{"compound": "Y5Pt2Ge5", "space_group": "C2/m", "method": "r²SCAN", "average Bader charge of Y [e]": 1.71, "average Bader charge of Pt [e]": -1.57, "average Bader charge of Ge [e]": -1.08}
{"compound": "Sn3CuPt4Sr2", "space_group": "#115", "method": "r²SCAN", "average Bader charge of Sr [e]": 1.45, "average Bader charge of Pt [e]": -1.17, "average Bader charge of Cu [e]": 0.12, "average Bader charge of Sn [e]": 0.55}
{"compound": "PdHg2F8", "space_group": "#12", "method": "r²SCAN", "average Bader charge of Hg [e]": 1.43, "average Bader charge of Pd [e]": 1.90, "average Bader charge of F [e]": -0.60}
{"compound": "HfV2", "space_group": "I4/mmm", "method": "r²SCAN", "average Bader charge of Hf [e]": 0.55, "average Bader charge of V [e]": -0.27}